Pb4Sn3Se2Te5 (R3m, no. 160); DFT-PBEsol; calculated electronic band gap 0.2 eV
Ti7Mn2 (C2/m, no. 12); DFT (r2SCAN); cell volume per atom 15 Å³/atom
FeNiAs (P-62m, no. 189), moments aligned in the same direction; optB86b-vdW; cell volume per atom 12 Å³/atom
MnZnCd2In3 (C2/m, no. 12); DFT (r2SCAN) (remark: doubtful); density of electronic states g(E) within roughly 0.2 eV on either side of the Fermi level 0.383 states/eV per atom
IrCu3Al4 (P4/mmm, no. 123); rMS-RPBEl (remark: doubtful: it includes the strain energy of another functional's geometry); E_form -0.4 eV/atom
C6H6In2I2Se4 (P-1, no. 2), at p = 1 GPa; r2SCAN+D3(BJ); electron effective mass 0.62 m₀
Rb3TcO4 (I-42m, no. 121), uniaxially strained by +2% along [100]; DFT (r2SCAN); cell volume per atom 21 Å³/atom
L12 FePd3 (Pm-3m, no. 221), spins antiparallel between neighbouring (110) planes; MS1; total magnetic moment per atom 0.0 μB/atom; vs observed: FePd3 (Cu3Au type, Pm-3m): saturation moment per atom 1.1 μB (polycrystal, atomically ordered, extrapolated to 0 K, magnetisation)
La2ZnIrO6 (P21/c), at 7.5 GPa; DFT (r2SCAN); total magnetic moment per atom 0.1 μB/atom
In2AlAs3 (Imm2); DFT (r2SCAN); a 4.211 Å; b 12.63 Å; lattice constant c 5.960 Å; theoretical density 5.042 g/cc; nearest-neighbor distance averaged over all atoms 2.518 Å
CoNi5 (Cmmm); MACE-MPA-0 (machine-learned potential); E_form 0.0 eV/atom
FrK2AgAu2Bi2 (C2/m); DFT (r2SCAN) (remark: doubtful); hole effective mass (harmonic mean over directions) 0.354 m₀
Ca6Cd2N (Fm-3m, no. 225), -1% biaxial strain parallel to (111); MACE-MPA-0 (machine-learned potential); cell volume per atom 28 Å³/atom
Cu2CdSiS3Se (Cm, no. 8); DFT (r2SCAN); cell volume per atom 20 Å³/atom
PbLaPSe (R3m, no. 160); DFT-PBEsol (remark: doubtful); ⟨ε∞⟩ 12.74; long-wavelength refractive index n∞ averaged over polarisation directions 3.569
Ti3Cu4SiGe (P-62c, no. 190); DFT (r2SCAN); theoretical density 6.676 g/cc; nearest-neighbor distance averaged over all atoms 2.417 Å; a 6.115 Å; lattice constant c 7.657 Å
ordered FrCuBr1.5Cl1.5 (R-3m, no. 166); DFT (r2SCAN); E_form -1.2 eV/atom
Co4NiCu (P3m1, no. 156); DFT-PBEsol; E_form 0.0 eV/atom
AgGaTe2 (I-42d), +0.5% biaxial strain in the (001) plane; DFT (r2SCAN); hole effective mass (harmonic mean over directions) 0.165 m₀; energy relative to the unstrained structure 0.205 meV atom⁻¹; half-trace of the in-plane stress tensor (compression negative) 0.234 GPa
AlGa4NP4 (R3m); PET-OMAD-S (machine-learned potential); elastic stiffness c44 41.51 GPa; Poisson's ratio (Voigt–Reuss–Hill average) 0.285; Vickers hardness (empirical model) 6.864 GPa; longitudinal wave velocity of the polycrystalline aggregate 6.090 km s⁻¹; transverse wave speed cT in a polycrystalline solid 3.337 km s⁻¹; Debye temperature from elastic wave velocities 422.3 K
Au2Bi2ZrO4Se2 (I4/mmm); WC; calculated lowest direct bandgap 0.551 eV
ordered Cs0.5Rb1.5PCl5 (Pmm2, no. 25); DFT (r2SCAN); bulk modulus B 13 GPa
C11b Cr2Al (I4/mmm); WC; density of electronic states g(E) within roughly 0.2 eV on either side of the Fermi level 0.863 states/eV per atom; average vF 2.722 10⁵ m/s
Pb2MgSnS4 (Pmm2, no. 25); DFT-PBEsol; reflectance at 589 nm 45.99 %; n(589 nm) 4.463; k at 589 nm 1.790; n(193 nm) 1.346; k at 193 nm 1.858
NbW2S2Se4 (P3m1, no. 156); DFT-PBEsol; density of electronic states g(E) within roughly 0.2 eV on either side of the Fermi level 0.363 states/eV per atom
Au6InSb (I4/mmm, no. 139); DFT-PBEsol; elastic stiffness c33 224.5 GPa; elastic stiffness c44 27.01 GPa; Poisson's ratio (Voigt–Reuss–Hill average) 0.411; longitudinal wave velocity of the polycrystalline aggregate 3.202 km s⁻¹; transverse wave speed cT in a polycrystalline solid 1.246 km s⁻¹; Debye temperature from elastic wave velocities 158.6 K
Ti4Ag3 (I4/mmm, no. 139); GAM; density of electronic states g(E) within roughly 0.2 eV on either side of the Fermi level 0.633 states/eV per atom
Hf4SnS3Se7 (P3m1, no. 156), uniaxially strained by -0.8% along [1-100]; HSE06+D3; a 3.691 Å; lattice constant c 31.34 Å; theoretical density 6.623 g/cc; nearest-neighbor distance averaged over all atoms 2.609 Å; distance from sulfur to the closest atom in its first coordination shell 2.534 Å; maximum first-shell bond length around sulfur 2.580 Å
MgAlInS2Te2 (C2, no. 5), in the CdAlInS2Te2 lattice; DFT (r2SCAN) (remark: doubtful); hole effective mass (harmonic mean over directions) 0.647 m₀
Rh3NiGa2 (P-3m1, no. 164); MACE-MPA-0 (machine-learned potential); E_form -0.5 eV/atom
ordered WSe1.5Te0.5 (P-6m2, no. 187); SCAN+rVV10; hole effective mass (harmonic mean over directions) 0.625 m₀
A15 trivanadium silicide; PBEsol+DMFT; maximum long-time d-shell magnetic moment in the paramagnetic phase 0.287 Bohr magnetons; highest instantaneous on-site magnetic moment of the d electrons 1.868 Bohr magnetons; mass enhancement m*/m 1.292